a single Ga adatom on bare TiN(111), ending in Ti | transition-state theory on r2SCAN+rVV10 with rev-vdW-DF2's prefactor (remark: this method missed its lab check on barriers; the program warned about an electronic state; the slab's magnetism may be an artefact) | Γ_hop per path in the easiest direction at 25 °C: 2.1e+09 s⁻¹ | Γ_hop per path in the easiest direction at 100 °C: 9e+09 s⁻¹ | Γ_hop per path in the easiest direction at 250 °C: 4.8e+10 s⁻¹ | Γ_hop per path in the easiest direction at 400 °C: 1.2e+11 s⁻¹
loss of I⁻ from NbI5 on gas-phase electron attachment to leave neutral NbI4 | CCSD(T)//ωB97X-D3(BJ) (remark: not checked against measurements) | thermochemical threshold at 0 K: -1.65 eV